Relaxed structures from a DFT study of these cases:
- H2O adsorbed on a full inhibitor layer of isopropanol (bound by iPrOH → C3H7O* + ½ H2; 4.0 per nm²) on bare W(110)
- the reaction C3H7O* + H2O → iPrOH + OH* at a full inhibitor layer of isopropanol (bound by iPrOH → C3H7O* + ½ H2; 4.0 per nm²) on bare W(110)

They can include metastable forms and reference structures, such as a clean host or a free molecule. Learned potentials proposed many of the starting structures, and made any amorphous part.

A slab (C18H42O6W84), relaxed in r2SCAN+rVV10 with the first 42 atoms held:
150
Lattice="12.9382 0 0 -5.9863 11.47 0 0 0 27.5" pbc="T T F"
W 3.862 0.273 6
W 11.586 0.819 6
W 6.373 1.365 6
W 1.159 1.912 6
W 8.883 2.458 6
W 3.669 3.004 6
W -1.545 3.55 6
W 6.179 4.096 6
W 0.965 4.643 6
W 8.69 5.189 6
W 3.476 5.735 6
W -1.738 6.281 6
W 5.986 6.827 6
W 0.772 7.374 6
W 8.497 7.92 6
W 3.283 8.466 6
W -1.931 9.012 6
W 5.793 9.558 6
W 0.579 10.104 6
W -4.635 10.651 6
W 3.09 11.197 6
W 0 0 8.235
W 7.724 0.546 8.235
W 2.51 1.092 8.235
W 10.235 1.639 8.235
W 5.021 2.185 8.235
W -0.193 2.731 8.235
W 7.531 3.277 8.235
W 2.317 3.823 8.235
W 10.042 4.37 8.235
W 4.828 4.916 8.235
W -0.386 5.462 8.235
W 7.338 6.008 8.235
W 2.124 6.554 8.235
W -3.09 7.101 8.235
W 4.635 7.647 8.235
W -0.579 8.193 8.235
W 7.145 8.739 8.235
W 1.931 9.285 8.235
W -3.283 9.832 8.235
W 4.441 10.378 8.235
W -0.772 10.924 8.235
W 3.865 0.28 10.457
W 11.583 0.828 10.454
W 6.365 1.358 10.488
W 1.15 1.9 10.479
W 8.884 2.467 10.464
W 3.665 2.995 10.487
W -1.547 3.553 10.49
W 6.174 4.087 10.491
W 0.96 4.634 10.47
W 8.685 5.176 10.462
W 3.48 5.74 10.464
W -1.735 6.28 10.485
W 5.975 6.814 10.456
W 0.775 7.374 10.456
W 8.496 7.916 10.463
W 3.284 8.464 10.488
W -1.925 9.014 10.503
W 5.785 9.562 10.471
W 0.573 10.091 10.484
W -4.635 10.657 10.495
W 3.085 11.192 10.468
W 7.73 0.517 12.604
W 10.176 1.581 12.612
W 2.289 3.807 12.604
W -0.366 5.556 12.644
W 7.333 6 12.592
W 2.102 6.477 12.609
W 7.141 8.692 12.617
W 2.01 9.222 12.64
W -3.267 9.873 12.574
W 4.518 10.436 12.639
W 12.91 0.023 12.699
W 2.495 1.131 12.702
W 4.96 2.08 12.651
W -0.282 2.765 12.651
W 7.552 3.294 12.69
W 9.97 4.374 12.684
W 4.83 4.936 12.69
W -3.128 7.095 12.656
W 4.663 7.585 12.679
W -0.549 8.184 12.715
W -0.735 10.926 12.705
O -4.143 8.564 14.038
O 5.775 3.418 14.075
O -1.212 4.267 14.087
O 3.824 9.096 14.109
O 1.311 0.353 14.348
O -0.719 9.516 14.369
H 1.203 9.773 15.015
H 0.451 2.023 15.149
H 7.124 6.939 15.355
H 5.342 9.238 15.448
C 0.992 1.132 15.516
H 2.834 2.233 15.533
C 5.64 3.173 15.521
C -1.327 4.543 15.522
C -4.479 8.631 15.462
C 4.251 9.134 15.51
H 7.642 9.356 15.513
C 0.199 9.64 15.468
H 5.872 0.284 15.597
H 5.059 2.248 15.603
H 7.559 2.192 15.594
H 3.942 4.502 15.616
H 0.67 5.356 15.569
H -1.846 5.511 15.56
H 4.387 6.997 15.601
H 3.806 11.241 15.636
H 9.783 3.419 15.659
H 0.368 7.511 15.685
H 8.785 6.532 15.833
H -2.959 10.095 15.79
C 7.989 7.275 15.938
H 6.175 11.441 15.865
H 11.235 2.487 16.033
H 7.585 3.913 16.027
C 7.014 2.985 16.115
C 10.759 3.464 16.147
C 4.882 4.317 16.146
H 5.486 5.226 16.112
H 2.825 7.637 16.111
C 3.902 7.81 16.146
H -2.457 8.428 16.072
C 2.264 1.583 16.203
H 0.55 3.72 16.216
C 0.04 4.681 16.153
C -3.274 9.136 16.201
C 3.671 10.332 16.228
C 0.211 8.387 16.318
C -0.12 10.888 16.264
C 0.078 0.347 16.431
H 2.608 10.202 16.424
H 2.885 0.723 16.464
H -1.101 10.809 16.734
H -0.719 8.265 16.874
H -5.38 10.979 16.891
H 7.697 7.338 16.99
H 1.023 8.445 17.046
H 0.625 11.045 17.048
H 2.031 2.133 17.118
H -0.293 0.992 17.232
H 6.929 2.72 17.172
H 10.618 3.666 17.212
H 4.657 4.086 17.19
H -0.07 5.084 17.163
H 4.233 7.791 17.187
H 4.183 10.456 17.185
H -3.492 9.249 17.266

A slab (C18H44O7W84), relaxed in r2SCAN+rVV10 with the first 42 atoms held:
153
Lattice="12.9382 0 0 -5.9863 11.47 0 0 0 27.5" pbc="T T F"
W 3.862 0.273 6
W 11.586 0.819 6
W 6.373 1.365 6
W 1.159 1.912 6
W 8.883 2.458 6
W 3.669 3.004 6
W -1.545 3.55 6
W 6.179 4.096 6
W 0.965 4.643 6
W 8.69 5.189 6
W 3.476 5.735 6
W -1.738 6.281 6
W 5.986 6.827 6
W 0.772 7.374 6
W 8.497 7.92 6
W 3.283 8.466 6
W -1.931 9.012 6
W 5.793 9.558 6
W 0.579 10.104 6
W -4.635 10.651 6
W 3.09 11.197 6
W 0 0 8.235
W 7.724 0.546 8.235
W 2.51 1.092 8.235
W 10.235 1.639 8.235
W 5.021 2.185 8.235
W -0.193 2.731 8.235
W 7.531 3.277 8.235
W 2.317 3.823 8.235
W 10.042 4.37 8.235
W 4.828 4.916 8.235
W -0.386 5.462 8.235
W 7.338 6.008 8.235
W 2.124 6.554 8.235
W -3.09 7.101 8.235
W 4.635 7.647 8.235
W -0.579 8.193 8.235
W 7.145 8.739 8.235
W 1.931 9.285 8.235
W -3.283 9.832 8.235
W 4.441 10.378 8.235
W -0.772 10.924 8.235
W 3.871 0.283 10.451
W 11.577 0.819 10.45
W 6.372 1.358 10.485
W 1.155 1.908 10.477
W 8.89 2.47 10.477
W 3.671 2.996 10.488
W -1.559 3.553 10.486
W 6.179 4.089 10.489
W 0.963 4.649 10.46
W 8.679 5.186 10.455
W 3.481 5.738 10.47
W -1.736 6.277 10.49
W 5.972 6.818 10.455
W 0.77 7.362 10.469
W 8.494 7.917 10.462
W 3.28 8.464 10.489
W -1.917 9.012 10.497
W 5.782 9.561 10.47
W 0.576 10.091 10.486
W -4.633 10.656 10.486
W 3.095 11.206 10.479
W -0.201 2.74 12.535
W 7.736 0.527 12.596
W 4.967 2.079 12.649
W 2.297 3.814 12.614
W 7.318 6.017 12.589
W 2.082 6.468 12.616
W -3.142 7.118 12.649
W 7.141 8.709 12.626
W 2.013 9.226 12.632
W -3.264 9.876 12.564
W 4.529 10.443 12.643
W 2.516 1.119 12.708
W 10.2 1.592 12.713
W 7.54 3.325 12.668
W 9.974 4.411 12.677
W 4.818 4.942 12.697
W -0.4 5.505 12.695
W 4.66 7.591 12.681
W -0.554 8.163 12.713
W -0.732 10.923 12.703
W 6.953 11.459 12.688
O 5.8 3.401 14.075
O -4.15 8.635 14.063
O 3.835 9.094 14.114
O -1.482 4.487 14.343
O 1.288 0.457 14.376
O -0.712 9.506 14.36
O 10.456 1.994 14.94
H 10.888 2.882 14.899
H 1.198 9.834 15.012
H 0.387 2.17 15.058
H 11.162 1.366 15.155
H -1.545 6.27 15.36
H 6.952 7.302 15.432
H 5.35 9.292 15.448
H 7.691 9.673 15.417
C 0.937 1.299 15.477
H 7.437 1.883 15.506
H 2.743 2.457 15.47
C 5.68 3.137 15.518
C -4.509 8.868 15.462
C 4.265 9.132 15.512
C 0.203 9.638 15.46
H 4.972 2.305 15.602
C -1.487 5.202 15.614
H 4.509 7.001 15.595
H 0.543 7.522 15.616
H 3.607 11.187 15.63
H 5.656 0.235 15.652
H 4.17 4.659 15.709
H 0.671 5.12 15.71
H -2.881 10.225 15.724
H 9.339 4.902 15.802
H 6.223 11.451 15.885
H 7.733 3.565 15.965
C 7.807 7.619 16.037
C 7.03 2.735 16.058
H 5.817 5.196 16.104
H 8.534 6.807 16.059
H 2.918 7.564 16.112
C 3.986 7.788 16.141
C 2.177 1.831 16.165
C 5.112 4.365 16.184
H -2.524 8.555 16.175
C -3.287 9.333 16.201
C 3.623 10.287 16.25
C -0.193 4.902 16.343
C 0.268 8.357 16.264
C -0.169 10.842 16.303
C 0.039 0.536 16.437
C 10.234 4.81 16.423
H 2.814 1.003 16.489
H 2.6 10.053 16.537
H -0.156 3.845 16.623
H -0.689 8.138 16.74
H 10.299 3.78 16.785
H -1.077 10.657 16.879
H 1.904 2.429 17.038
H 0.636 11.08 17.001
H -5.37 11.28 17.013
H -0.445 1.218 17.143
H 6.942 2.462 17.112
H 7.465 7.813 17.057
H 1.016 8.45 17.055
H 4.923 4.164 17.241
H 4.322 7.784 17.182
H -3.532 9.557 17.243
H 4.189 10.495 17.161
H -2.805 5.468 17.289
H -0.126 5.498 17.256

A slab (C18H42O6W84), relaxed in r2SCAN+rVV10 with the first 42 atoms held:
150
Lattice="12.9382 0 0 -5.9863 11.47 0 0 0 27.5" pbc="T T F"
W 3.862 0.273 6
W 11.586 0.819 6
W 6.373 1.365 6
W 1.159 1.912 6
W 8.883 2.458 6
W 3.669 3.004 6
W -1.545 3.55 6
W 6.179 4.096 6
W 0.965 4.643 6
W 8.69 5.189 6
W 3.476 5.735 6
W -1.738 6.281 6
W 5.986 6.827 6
W 0.772 7.374 6
W 8.497 7.92 6
W 3.283 8.466 6
W -1.931 9.012 6
W 5.793 9.558 6
W 0.579 10.104 6
W -4.635 10.651 6
W 3.09 11.197 6
W 0 0 8.235
W 7.724 0.546 8.235
W 2.51 1.092 8.235
W 10.235 1.639 8.235
W 5.021 2.185 8.235
W -0.193 2.731 8.235
W 7.531 3.277 8.235
W 2.317 3.823 8.235
W 10.042 4.37 8.235
W 4.828 4.916 8.235
W -0.386 5.462 8.235
W 7.338 6.008 8.235
W 2.124 6.554 8.235
W -3.09 7.101 8.235
W 4.635 7.647 8.235
W -0.579 8.193 8.235
W 7.145 8.739 8.235
W 1.931 9.285 8.235
W -3.283 9.832 8.235
W 4.441 10.378 8.235
W -0.772 10.924 8.235
W 3.866 0.28 10.457
W 11.583 0.827 10.454
W 6.365 1.357 10.488
W 1.15 1.9 10.479
W 8.884 2.466 10.465
W 3.666 2.995 10.487
W -1.547 3.552 10.49
W 6.175 4.087 10.491
W 0.96 4.634 10.469
W 8.685 5.175 10.462
W 3.481 5.74 10.464
W -1.735 6.279 10.484
W 5.975 6.813 10.457
W 0.776 7.373 10.456
W 8.496 7.915 10.463
W 3.285 8.464 10.488
W -1.925 9.014 10.503
W 5.785 9.561 10.472
W 0.574 10.091 10.485
W -4.635 10.656 10.495
W 3.085 11.192 10.468
W 7.729 0.515 12.604
W 10.176 1.581 12.611
W 2.29 3.807 12.604
W -0.366 5.554 12.643
W 7.335 5.998 12.592
W 2.103 6.477 12.608
W 7.142 8.69 12.618
W 2.011 9.222 12.64
W -3.267 9.872 12.574
W 4.518 10.435 12.639
W 12.912 0.022 12.698
W 2.495 1.131 12.701
W 4.958 2.079 12.651
W -0.28 2.764 12.651
W 7.552 3.294 12.689
W 9.972 4.372 12.685
W 4.832 4.938 12.69
W -3.127 7.092 12.655
W 4.665 7.585 12.679
W -0.548 8.181 12.714
W -0.736 10.924 12.706
O -4.14 8.559 14.038
O 5.779 3.414 14.074
O -1.209 4.266 14.088
O 3.826 9.093 14.109
O 1.314 0.355 14.347
O -0.724 9.505 14.369
H 1.192 9.783 15.021
H 0.444 2.018 15.149
H 7.181 6.889 15.364
H 5.343 9.244 15.447
C 0.991 1.131 15.515
H 2.823 2.248 15.535
C 5.642 3.166 15.52
C -1.322 4.543 15.522
C -4.476 8.622 15.462
C 4.252 9.134 15.51
H 7.622 9.321 15.512
C 0.191 9.629 15.47
H 5.809 0.263 15.624
H 5.056 2.245 15.599
H 7.554 2.169 15.594
H 3.952 4.502 15.617
H 0.677 5.349 15.568
H -1.839 5.512 15.561
H 4.399 6.999 15.604
H 3.799 11.24 15.633
H 9.786 3.42 15.658
H 0.419 7.503 15.659
H 8.853 6.536 15.847
H -3.008 10.139 15.779
C 8.035 7.255 15.946
H 6.18 11.431 15.861
H 11.236 2.489 16.042
H 7.594 3.89 16.026
C 7.014 2.968 16.113
C 10.761 3.466 16.149
C 4.892 4.314 16.146
H 5.499 5.22 16.112
H 2.835 7.631 16.116
C 3.911 7.81 16.148
H -2.447 8.493 16.069
C 2.259 1.592 16.203
H 0.551 3.715 16.22
C 0.045 4.677 16.153
C -3.288 9.171 16.196
C 3.667 10.33 16.226
C 0.22 8.363 16.302
C -0.15 10.861 16.283
C 0.081 0.34 16.429
H 2.604 10.197 16.422
H 2.888 0.738 16.463
H -0.719 8.201 16.832
H -1.121 10.752 16.769
H -5.373 10.973 16.886
H 7.738 7.316 16.997
H 2.02 2.138 17.119
H 1.011 8.434 17.051
H 0.604 11.03 17.056
H -0.293 0.98 17.232
H 6.928 2.703 17.171
H 10.616 3.674 17.212
H 4.666 4.083 17.191
H -0.065 5.083 17.162
H 4.244 7.794 17.189
H 4.178 10.458 17.183
H -3.507 9.283 17.261

A slab (C15H36O6W84), relaxed in r2SCAN+rVV10 with the first 42 atoms held:
141
Lattice="12.9382 0 0 -5.9863 11.47 0 0 0 27.5" pbc="T T F"
W 3.862 0.273 6
W 11.586 0.819 6
W 6.373 1.365 6
W 1.159 1.912 6
W 8.883 2.458 6
W 3.669 3.004 6
W -1.545 3.55 6
W 6.179 4.096 6
W 0.965 4.643 6
W 8.69 5.189 6
W 3.476 5.735 6
W -1.738 6.281 6
W 5.986 6.827 6
W 0.772 7.374 6
W 8.497 7.92 6
W 3.283 8.466 6
W -1.931 9.012 6
W 5.793 9.558 6
W 0.579 10.104 6
W -4.635 10.651 6
W 3.09 11.197 6
W 0 0 8.235
W 7.724 0.546 8.235
W 2.51 1.092 8.235
W 10.235 1.639 8.235
W 5.021 2.185 8.235
W -0.193 2.731 8.235
W 7.531 3.277 8.235
W 2.317 3.823 8.235
W 10.042 4.37 8.235
W 4.828 4.916 8.235
W -0.386 5.462 8.235
W 7.338 6.008 8.235
W 2.124 6.554 8.235
W -3.09 7.101 8.235
W 4.635 7.647 8.235
W -0.579 8.193 8.235
W 7.145 8.739 8.235
W 1.931 9.285 8.235
W -3.283 9.832 8.235
W 4.441 10.378 8.235
W -0.772 10.924 8.235
W 11.589 0.822 10.445
W 3.873 0.281 10.458
W 6.371 1.359 10.485
W 1.156 1.909 10.48
W 8.886 2.461 10.466
W 3.668 2.993 10.489
W -1.562 3.53 10.485
W 6.174 4.089 10.487
W 0.964 4.64 10.452
W 8.691 5.182 10.464
W 3.478 5.741 10.471
W -1.734 6.283 10.47
W 5.975 6.818 10.459
W 0.774 7.369 10.465
W 8.493 7.919 10.465
W 3.281 8.467 10.488
W -1.92 9.01 10.505
W 5.784 9.564 10.471
W 0.578 10.091 10.485
W -4.627 10.657 10.488
W 3.106 11.22 10.484
W 7.725 0.535 12.586
W -0.232 2.792 12.581
W 2.28 3.817 12.616
W 9.968 4.416 12.606
W -0.414 5.501 12.629
W 7.309 6.015 12.598
W 2.09 6.481 12.609
W 7.159 8.714 12.631
W 2.008 9.234 12.638
W -3.258 9.87 12.569
W 4.539 10.457 12.614
W 2.501 1.127 12.715
W 4.956 2.083 12.655
W 7.496 3.326 12.655
W 4.807 4.943 12.701
W -3.119 7.07 12.679
W 4.667 7.589 12.679
W -0.542 8.182 12.708
W -0.728 10.929 12.71
W -5.975 11.456 12.67
W 10.2 1.631 12.844
O -4.106 8.572 14.046
O 5.775 3.407 14.087
O 3.824 9.107 14.073
O 1.207 0.537 14.348
O -0.765 9.486 14.354
O 10.287 1.826 14.787
H 0.181 2.232 14.963
H 1.147 9.674 15.045
H 9.657 2.469 15.132
C 0.757 1.391 15.416
H 2.559 2.562 15.463
C 5.66 3.166 15.534
H 7.547 6.73 15.464
C -4.472 8.677 15.468
C 4.212 9.131 15.492
H 5.303 9.246 15.459
H 7.507 9.21 15.47
C 0.134 9.56 15.477
H 5.859 0.209 15.636
H 7.456 1.977 15.567
H 4.995 2.3 15.633
H 4.372 6.991 15.584
H 3.736 11.239 15.643
H 11.973 0.157 15.712
H 4.082 4.62 15.69
H 0.294 7.417 15.651
H -3.341 10.479 15.7
H 7.696 3.7 15.953
H 9.244 6.737 15.984
C 8.3 7.287 16.032
H 2.78 7.616 16.023
C 7.029 2.841 16.084
H 5.698 5.237 16.092
C 3.853 7.799 16.103
H -2.467 8.994 16.097
C 1.943 1.977 16.152
C 5.031 4.376 16.177
C -3.426 9.498 16.17
C 3.602 10.314 16.206
C -0.168 0.598 16.311
C 0.092 8.282 16.29
C -0.172 10.803 16.288
H 2.54 10.158 16.391
H 2.558 1.181 16.58
H -1.166 10.749 16.733
H -0.875 8.136 16.774
H -5.599 11.28 16.826
H 1.6 2.631 16.957
H -0.63 1.251 17.054
H 6.958 2.61 17.15
H 7.975 7.348 17.073
H 0.852 8.324 17.074
H 0.559 10.926 17.091
H 4.84 4.182 17.235
H 4.137 7.783 17.159
H -3.69 9.626 17.223
H 4.099 10.431 17.173

A slab (C15H36O6W84), relaxed in r2SCAN+rVV10 with the first 42 atoms held:
141
Lattice="12.9382 0 0 -5.9863 11.47 0 0 0 27.5" pbc="T T F"
W 3.862 0.273 6
W 11.586 0.819 6
W 6.373 1.366 6
W 1.159 1.912 6
W 8.883 2.458 6
W 3.669 3.004 6
W -1.545 3.55 6
W 6.18 4.096 6
W 0.966 4.643 6
W 8.69 5.189 6
W 3.476 5.735 6
W -1.738 6.281 6
W 5.986 6.827 6
W 0.772 7.374 6
W 8.497 7.92 6
W 3.283 8.466 6
W -1.931 9.012 6
W 5.793 9.558 6
W 0.579 10.104 6
W -4.635 10.651 6
W 3.09 11.197 6
W 0 0 8.235
W 7.724 0.546 8.235
W 2.51 1.092 8.235
W 10.235 1.639 8.235
W 5.021 2.185 8.235
W -0.193 2.731 8.235
W 7.531 3.277 8.235
W 2.317 3.823 8.235
W 10.042 4.37 8.235
W 4.828 4.916 8.235
W -0.386 5.462 8.235
W 7.338 6.008 8.235
W 2.124 6.554 8.235
W -3.09 7.1 8.235
W 4.635 7.647 8.235
W -0.579 8.193 8.235
W 7.145 8.739 8.235
W 1.931 9.285 8.235
W -3.283 9.832 8.235
W 4.442 10.378 8.235
W -0.772 10.924 8.235
W 3.872 0.283 10.454
W 11.588 0.832 10.467
W 6.369 1.357 10.482
W 1.159 1.913 10.48
W 8.892 2.468 10.473
W 3.668 2.996 10.486
W -1.544 3.557 10.488
W 6.18 4.086 10.492
W 0.967 4.639 10.455
W 8.694 5.189 10.462
W 3.486 5.739 10.469
W -1.739 6.285 10.474
W 5.977 6.817 10.458
W 0.775 7.371 10.46
W 8.493 7.923 10.462
W 3.286 8.464 10.487
W -1.927 9.016 10.506
W 5.785 9.563 10.471
W 0.574 10.089 10.486
W -4.632 10.664 10.493
W 3.087 11.192 10.459
W 7.737 0.536 12.596
W 10.173 1.575 12.634
W -0.237 2.836 12.638
W 2.249 3.816 12.609
W -0.376 5.562 12.622
W 7.333 6.001 12.589
W 2.103 6.499 12.613
W 7.162 8.702 12.624
W 2.015 9.24 12.642
W -3.255 9.881 12.566
W 4.529 10.461 12.637
W 2.491 1.133 12.714
W 4.951 2.078 12.651
W 7.502 3.299 12.671
W 9.985 4.435 12.686
W 4.821 4.95 12.694
W -3.105 7.051 12.681
W 4.666 7.592 12.676
W -0.53 8.203 12.713
W -0.732 10.934 12.715
W 6.951 11.458 12.682
O -4.091 8.565 14.034
O 10.954 2.94 14.056
O 5.777 3.408 14.077
O 3.827 9.113 14.096
O 1.231 0.52 14.364
O -0.744 9.492 14.369
H 0.433 2.301 15.03
H 10.883 2.872 15.015
H 1.17 9.696 15.05
H 7.436 6.796 15.445
C -4.467 8.685 15.448
H 7.543 9.269 15.438
C 0.856 1.367 15.461
C 5.687 3.178 15.529
C 4.229 9.156 15.506
H 5.317 9.294 15.461
C 0.159 9.574 15.486
H 11.901 0.375 15.641
H 7.552 2.095 15.56
H 2.789 2.276 15.604
H 5.072 2.278 15.64
H 4.423 7.022 15.602
H 3.659 11.234 15.607
H 5.891 0.223 15.65
H 4.042 4.56 15.671
H 0.343 7.433 15.66
H -3.223 10.408 15.671
H 7.695 3.824 15.938
H 9.13 6.703 15.966
C 8.22 7.307 16.012
C 7.074 2.934 16.076
H 5.627 5.248 16.08
H 2.832 7.623 16.077
C 3.904 7.823 16.133
H -2.463 8.882 16.138
C 4.998 4.359 16.163
C -3.39 9.449 16.164
C 3.601 10.331 16.221
C -0.204 0.67 16.286
C 2.079 1.766 16.259
C 0.134 8.295 16.3
C -0.153 10.814 16.298
H 2.557 10.141 16.458
H 2.567 0.891 16.695
H -1.155 10.761 16.727
H -0.828 8.14 16.79
H -5.783 11.242 16.758
H -0.575 1.331 17.074
H 1.795 2.448 17.064
H 7.014 2.704 17.143
H 7.899 7.39 17.054
H 0.897 8.345 17.081
H 0.565 10.931 17.113
H 4.812 4.159 17.221
H 4.213 7.814 17.181
H -3.677 9.625 17.205
H 4.138 10.507 17.156
